Q: What does hybrid DFT (HSE06) give for Cs2AgAuTiS4 [C222] (remark: doubtful: it includes the strain energy of another functional's geometry)?
A: The ΔH_mix relative to Cs2Ag2TiS4 (C222) and Cs2Au2TiS4 (C222) is 1.120 meV atom⁻¹.